Simulation summary

Formula  Case  Theory  Remark  Result
amorphous InGaZnO$_4$ loaded with 6.0 nm⁻² HCl, starting from the bare surface  recoil ejection of ZnCl from the surface, kick along the outward normal to the group ZnCl as a whole, which has 1 Zn-O and 2 Zn-Cl bonds to the surface and whose Zn lies 1.76 Å below the highest atom, 1.16 nm² cell at 0 K, one trajectory after a recoil of 4.814 eV  r²SCAN molecular dynamics  may be off, as the trajectory didn't conserve energy well; a learned potential made the glass  outgoing polar angle θ$_{out}$ of ZnCl$_2$ at the point of escape 47 degrees; tangential translational energy of the ZnCl$_2$ fragment as it breaks free of the surface 0.30 eV; rovibrational kinetic energy of ZnCl$_2$ as it clears the surface 1.03 eV; lattice kinetic energy as the departing ZnCl$_2$ clears the slab 0.89 eV; maximum substrate atom displacement at the moment of ZnCl$_2$ escape 1.14 Å
V_O+H complex in a-InHfO with In:Hf = 5:1  -  DD-PBE0  a learned potential made the glass; not checked against measurements  σ(ΔE) over sites per H for vacancy filling from H$_2$(g), q$_{empty}$ = 0, q$_{filled}$ = +1, E$_F$ = E$_{CBM}$ 0.39 eV; σ(ΔE) over sites per H for vacancy filling from H$_2$(g), q$_{empty}$ = +2, q$_{filled}$ = +1, E$_F$ = E$_{CBM}$ 0.59 eV